According to PBE0-D3(BJ) on r2SCAN+rVV10 geometries, the reaction Na-O + NH3 → Na-NH2 + H-O of one molecule with one Na-O bond in amorphous Na2Si2O5 network (at one 2.33 Å bond picked as typical, with the attacked Na bonded to 5 O, and the leaving O to 1 Si and 3 Na at angles of 94°, 101° and 113° to the bond) (remark: a learned potential made the glass) has a theoretical Γ-point band gap of the cell before the molecule is introduced of 6.00 eV and a theoretical Eg(Γ) of the cell in the reactant complex of 6.16 eV.
According to r2SCAN+rVV10, the reaction Ge-S + H2 → Ge-H + H-S of one molecule with one Ge-S bond in amorphous GeS2 (at one 2.14 Å bond picked for a low product, with the attacked Ge bonded to 3 S, and the leaving S to 2 Ge at an angle of 104° to the bond) (remark: a learned potential made the glass) has a theoretical Γ-point band gap of the cell before the molecule is introduced of 1.50 eV and a theoretical Eg(Γ) of the cell in the reactant complex of 1.50 eV.
According to PBE0-D3(BJ) on r2SCAN+rVV10 geometries, the reaction As-Se + H2 → As-H + H-Se of one molecule with one As-Se bond in amorphous As2Se3 (at one 2.67 Å bond picked for a low transition state, with the attacked As bonded to 3 Se, and the leaving Se to 2 As at an angle of 108° to the bond) (remark: a learned potential made the glass) has a theoretical Γ-point band gap of the cell before the molecule is introduced of 2.72 eV, a theoretical Eg(Γ) of the cell in the reactant complex of 2.71 eV, a theoretical Γ-point band gap of the cell at the transition state of 2.61 eV and a theoretical supercell band gap at Γ in the product state of 2.72 eV.
According to PBE0-D3(BJ) on r2SCAN+rVV10 geometries, the reaction Zn-O + NH3 → Zn-NH2 + H-O of one molecule with one Zn-O bond in amorphous ZnSnO3 network (at one 2.09 Å bond picked as typical, with the attacked Zn bonded to 4 O, and the leaving O to 2 Sn and 1 Zn at angles of 95° and 140° to the bond) (remark: a learned potential made the glass) has a theoretical Γ-point band gap of the cell before the molecule is introduced of 3.13 eV, a theoretical Eg(Γ) of the cell in the reactant complex of 3.15 eV, a theoretical Γ-point band gap of the cell at the transition state of 2.88 eV and a theoretical supercell band gap at Γ in the product state of 3.21 eV.
At the r2SCAN+rVV10 level, the reaction Ge-O + NH3 → Ge-NH2 + H-O of one molecule with one Ge-O bond in amorphous GeO2 (at one 1.77 Å bond picked as typical, with the attacked Ge bonded to 4 O, and the leaving O to 2 Ge at an angle of 113° to the bond) (remark: a learned potential made the glass) shows a theoretical Γ-point band gap of the cell before the molecule is introduced of 3.62 eV and a theoretical Eg(Γ) of the cell in the reactant complex of 3.16 eV.
At the r2SCAN+rVV10 level, the reaction Zn-O + HF → Zn-F + H-O of one molecule with one Zn-O bond in amorphous Zn2SiO4 network (at one 2.03 Å bond picked for a low product, with the attacked Zn bonded to 4 O, and the leaving O to 1 Si and 2 Zn at angles of 91° and 139° to the bond) (remark: a learned potential made the glass) shows a theoretical Γ-point band gap of the cell before the molecule is introduced of 2.74 eV.
At the PBE0-D3(BJ) on r2SCAN+rVV10 geometries level, the reaction Si-H + HBr → Si-Br + H2 of one molecule with one Si-H bond in hydrogenated amorphous silicon-carbon alloy (a-SiC:H) with 42 at.% H (model composition Si40C44H60) (at one 1.48 Å bond picked as typical, with the attacked Si bonded to 1 H and 3 C, and the leaving H to 1 Si) (remark: the glass is a bond-switching model) shows a theoretical Γ-point band gap of the cell before the molecule is introduced of 4.57 eV, a theoretical Eg(Γ) of the cell in the reactant complex of 4.48 eV, a theoretical Γ-point band gap of the cell at the transition state of 3.70 eV and a theoretical supercell band gap at Γ in the product state of 4.54 eV.
At the PBE0-D3(BJ) on r2SCAN+rVV10 geometries level, the reaction Hf-O + HBr → Hf-Br + H-O of one molecule with one Hf-O bond in amorphous HfSiO4 (at one 2.17 Å bond picked as typical, with the attacked Hf bonded to 6 O, and the leaving O to 3 Hf at angles of 104° and 121° to the bond) (remark: a learned potential made the glass; the molecule falls apart with no barrier) shows a theoretical supercell band gap at Γ in the product state of 6.16 eV.
According to r2SCAN+rVV10, the reaction Si-N + HBr → Si-Br + H-N of one molecule with one Si-N bond in Si28B24N54C8H10 model of amorphous SiBCN with 8 at.% hydrogen (at one 1.78 Å bond picked for a low transition state, with the attacked Si bonded to 3 N and 1 C, and the leaving N to 3 Si at angles of 107° and 119° to the bond) (remark: the glass is a bond-switching model; this glass's gap and easiest reactions may be those of defects) has a theoretical Γ-point band gap of the cell before the molecule is introduced of 2.67 eV.
According to r2SCAN+rVV10, the reaction Ge-Se + H2O → Ge-OH + H-Se of one molecule with one Ge-Se bond in amorphous GeSe2 network (at one 2.4 Å bond picked for a low product, with the attacked Ge bonded to 4 Se, and the leaving Se to 1 Se and 1 Ge at an angle of 108° to the bond) (remark: a learned potential made the glass) has a theoretical Γ-point band gap of the cell before the molecule is introduced of 1.04 eV, a theoretical Eg(Γ) of the cell in the reactant complex of 1.07 eV and a theoretical supercell band gap at Γ in the product state of 1.05 eV.
According to PBE0-D3(BJ) on r2SCAN+rVV10 geometries, the reaction La-O + H2 → La-H + H-O of one molecule with one La-O bond in amorphous La2Si2O7 network (at one 2.64 Å bond picked as typical, with the attacked La bonded to 8 O, and the leaving O to 1 Si and 3 La at angles of 94°, 98° and 113° to the bond) (remark: a learned potential made the glass) has a theoretical Γ-point band gap of the cell before the molecule is introduced of 6.96 eV and a theoretical Eg(Γ) of the cell in the reactant complex of 7.04 eV.
At the PBE0-D3(BJ) on r2SCAN+rVV10 geometries level, the reaction P-O + CH3OH → P-OCH3 + H-O of one molecule with one P-O bond in phosphosilicate glass (PSG) with P:Si = 1:8 (Si32P4O74 model) (at one 1.58 Å bond picked as typical, with the attacked P bonded to 4 O, and the leaving O to 2 P at an angle of 132° to the bond) (remark: the glass is a bond-switching model) shows a theoretical Γ-point band gap of the cell before the molecule is introduced of 7.79 eV, a theoretical Eg(Γ) of the cell in the reactant complex of 6.99 eV and a theoretical supercell band gap at Γ in the product state of 7.52 eV.